First-principles data

[MACE-MPA-0 (machine-learned potential)] Ba3Cu2O6 (space group I4/mmm): cell volume per atom = 15.8 Å^3/atom
[HSE06] PtAu2Zn (space group P4mm): formation energy per atom = -0.28 eV atom⁻¹
[PBEsol] BaZn2Si2O7 (space group Cmcm), point defect Sb(Si), 1-in-4 replacement: calculated largest gap near E_F = 1.416 eV, calculated ε(lowest unoccupied) − ε(highest occupied) = 0.169 eV
[PBEsol] La2NiZn3 (space group Pmm2), point defect Cd(Zn) (next to 1 Ni and 2 Zn), 1-in-12 replacement: average DOS within approximately ±0.4 eV of the Fermi level = 0.788 states/eV per atom